Computed values

| crystal | symmetry | functional | density of states N(E) averaged over approximately EF ± 0.2 eV [states/eV per atom] |
|---|---|---|---|
| La2ZnCu3 intermetallic | Pmm2 | SCAN+rVV10 | 0.620 |